Compound	Space group	System	Functional	Remark	Result
a free-standing (001) film of 6 cation layers cut from tetragonal (P42/nmc) Hf0.5Zr0.5O2	-	indexed on a 3.6 × 3.6 × 5.2 Å cell, Hf and Zr in alternate planes, with 1 × (O replaced by 2 Cl) on each face per 26 Å² cell	one-shot HSE06 on r²SCAN+rVV10 orbitals and geometries	not checked against measurements; the film left that phase as it relaxed, and what it became depends on the search	excess energy per surface area (mean of both faces, relative to the crystal and free HCl and H2O at 0 K) 0.456 J/m²; energy relative to the bulk monoclinic (P21/c) phase and free HCl and H2O at 0 K 247.2 meV per cation; energy change from the bare film (per O replaced by 2 Cl, taking up HCl and giving off H2O, negative if favorable) -1.346 eV
B + Na system (two neutral atoms in free space)	-	b = 0 trajectory on the lowest electronic state found, as a function of relative translational energy	scalar-relativistic MP2	not checked against measurements	distance of closest approach (at 1 eV) 1.747 Å; distance of closest approach (at 3 eV) 1.521 Å; distance of closest approach (at 10 eV) 1.165 Å; distance of closest approach (at 30 eV) 0.852 Å; distance of closest approach (at 100 eV) 0.603 Å; distance of closest approach (at 300 eV) 0.4164 Å
SiH₂N(CH₃)₂ adsorbed on Si-terminated MnP-type RhSi(011) (axes b < a < c)	-	-	rev-vdW-DF2	-	shortest bond from adsorbate N to surface Si 1.96 Å; shortest bond from adsorbate Si to surface Rh 2.32 Å; shortest bond from adsorbate Si to surface Si 2.82 Å; shortest bond from adsorbate H to surface Rh 1.93 Å; C-N bond length within the adsorbate 1.49 Å; N-Si bond length within the adsorbate 1.91 Å
gas-phase dissociative ionization e⁻ + Sc(OMe)2 → Sc(OMe) + OCH3⁺ (rearranged) + 2 e⁻	-	-	r²SCAN-D4//ωB97X-D3(BJ)	not checked against measurements	thermochemical threshold energy at 0 K 12.07 eV
reaction cyclo[CH2CH2CH2CH2CH2]* → cyclo[CH2CH2CH2CH2CH]* + H* on Al-terminated γ-TiAl(110)	-	-	r²SCAN+rVV10//rev-vdW-DF2	not checked against measurements; the slab's lower magnetic state isn't used	reaction energy (each species adsorbed separately) 0.20 eV
β-Si3N4(0001) with 6.0 F and 6.0 NH per nm²	-	reaction Si* + F* + Hacac(g) → Si(acac)* + HF(g) at a top Si atom (originally bonded to 3 N and 1 F), 1.50 nm² cell	r²SCAN+rVV10	not checked against measurements	reaction energy of the ligand's uptake 0.61 eV
nitrogen substituting for oxygen in amorphous indium gallium zinc oxide (In:Ga:Zn = 5:1:3)	-	at an O site originally bonded to In at 2.07 Å, Zn at 2.15 Å, In at 2.23 Å, In at 2.34 Å, Fermi level at the conduction band minimum, against ½N2 and ½O2	HISS	a learned potential made the glass; not checked against measurements, and a related check on crystals missed; one site in one model; may include the glass's own relaxation	formation energy (charge +1) 5.77 eV; formation energy (charge -1) 4.18 eV
a single Co adatom on one layer of pseudomorphic Al on Ru(0001)	-	-	transition-state theory on PBEsol with r²SCAN+rVV10's prefactor	not checked against measurements; functionals disagree on its spin; the added element's arrangement is assumed	rate per path of hopping in the easiest direction (25 °C) 1.2e+09 s⁻¹; rate per path of hopping in the easiest direction (100 °C) 6.3e+09 s⁻¹; rate per path of hopping in the easiest direction (250 °C) 4e+10 s⁻¹; rate per path of hopping in the easiest direction (400 °C) 1.1e+11 s⁻¹
Fe diffusion within the Σ5 symmetric tilt grain boundary with (210) boundary plane and [001] tilt axis in fcc Cu	-	-	GGA-PBEsol	the same calculation in r2SCAN missed its lab check	energy of the substitutional Fe above the most stable state of Fe there 0.00 eV; energy of the pair of substitutional Fe and a vacancy on Cu sites above the most stable state of Fe there 0.44 eV; energy of the Fe interstitial or interstitialcy above the most stable state of Fe there 0.29 eV
zinc-blende InSb	F-43m	O on Sb's site	r²SCAN+rVV10	this charge state isn't settled	Bader charge of the O atom (defect charge +1) -1.24 e
Mo(NH)F₄* → MoF₄* + NH* on the Mo/N-terminated β-Mo₂N(001) surface	-	-	r²SCAN+rVV10//rev-vdW-DF2	the same calculation in rev-vdW-DF2 missed its lab check	activation barrier from the adsorbed reactant 1.60 eV
entrance-channel complex of the gas-phase NH₃ + c-(OSiH₂OSiH₂) → NH₂SiH₂OSiH₂OH reaction	-	singlet; second reactant: a molecular model of a siloxane ring of two Si; surface modeled: silica	ωB97X-D3(BJ)	-	H-N distance (bond that the reaction breaks) 1.02 Å; H-N Mayer bond order (bond that the reaction breaks) 0.98; Si-O distance (bond that the reaction breaks) 1.70 Å; Si-O Mayer bond order (bond that the reaction breaks) 0.99; H-O distance (bond that the reaction forms) 2.66 Å; H-O Mayer bond order (bond that the reaction forms) 0.00
the gas-phase dissociative ionization e⁻ + CH3CO → CO + CH3⁺ + 2 e⁻	-	parent molecule: acetyl radical	r²SCAN-D4//ωB97X-D3(BJ)	not checked against measurements	thermochemical threshold energy at 0 K 10.81 eV
wurtzite GaN	P63mc	interstitial Ni	HSE06 hybrid DFT	-	distance from the Ni atom to its nearest neighbour, N (charge +2) 2.04 Å; distance from the Ni atom to its nearest neighbour, N (charge +1) 1.91 Å; distance from the Ni atom to its nearest neighbour, N (charge 0) 1.91 Å
the gas-phase reaction Al(CH3CH(CH2)CH3)2(CH3) → Al(CH3CH(CH2)CH3)(CH3)2 + CH3CHCH2	-	-	r²SCAN+rVV10//PBE0-D3(BJ)	not checked against measurements	reaction enthalpy at 298 K 80.7 kJ/mol
reaction MoHCp2* → MoH(Cp)* + (Cp)* on Mo(111)	-	-	harmonic transition-state theory on RPBE//rev-vdW-DF2	the barrier may be too low, as DFT didn't follow the whole path; the barrier may be far too high, as the path may not begin at the reactant's lowest pose	log10 of the forward rate constant in s⁻¹ (200 °C) 3.5; log10 of the forward rate constant in s⁻¹ (300 °C) 5.0; log10 of the forward rate constant in s⁻¹ (400 °C) 6.1; log10 of the backward rate constant in s⁻¹ (300 °C, per site at unit coverages) -4.4